Simulation summary

Q: What does DFT (PBE) give for Hf4ZrNbN6 (space group P3m1) (-3% isotropic strain within the (0001) plane)?
A: The volume per atom is 11.2 Å³ per atom.

Task: estimate the WC result for MoPdGe (space group P4/nmm).
Answer: calculated E_g 0.00 eV

Q: What does PET-OMat-S (machine-learned potential) give for AuTl3 (space group Pm-3n)?
A: The volume per atom is 28.3 Å³ per atom.

Task: estimate the r2SCAN meta-GGA result for ZnTlGaO4 (space group R3m) (remark: doubtful).
Answer: directionally averaged hole effective mass (harmonic mean) 0.949 m0